Task: estimate the PBEsol (partly with r2SCAN force constants) + T-matrix result for Mg on In's site in wurtzite InN (P63mc) (charge -1) (remark: not checked against measurements; the defect's scattering is probably a little low; a charged defect's resonance can depend on the cell's size; the host's gap nearly or wholly closes in this functional).
Answer: lowest resonant phonon-scattering frequency (sharp or broad, from the scattering phase shifts) 4.8 THz

Task: estimate the r2SCAN ΔSCF result for an O atom (bonded to 2 Al at 1.72 to 1.88 Å and 1 Y at 2.17 Å; bonded to the added Y; 3.4 Å into the amorphous Al2O3 from the electrode's outer plane) at Y on Al's site (2.4 Å into the amorphous Al2O3 from the electrode's outer plane) in a stack of Mo(110)–amorphous Al2O3–Mo(110) junction with O added at an areal density of 6.2 nm⁻² (remark: atoms' shifts narrowly missed their lab check; one small model of the interface; the stack has a lower, rebuilt form; the oxide's binding energies are probably too high).
Answer: core-level O 1s binding energy (from the Fermi level, calibrated to one measured line) 530.92 eV

Task: estimate the PBEsol on HSE06 geometries result for Au on Si's site next to interstitial Mn in diamond cubic Si (Fd-3m) (charge +1, spin 3/2, about C3v symmetry, nucleus: Si with 4 Si at 2.35 to 2.42 Å and 1 Mn at 2.77 Å, 2.77 Å from the atom with the most spin, mean of 3 alike) (remark: may be spin-contaminated; sensitive to the k-mesh).
Answer: net spin on the atom (in its Voronoi cell) 0.031 electrons

Q: What does r²SCAN give for a W interstitial defect (W(i)) in tetragonal MgF2 (remark: this charge state isn't settled)?
A: The Bader charge of the W atom (defect charge -1) is -0.51 e.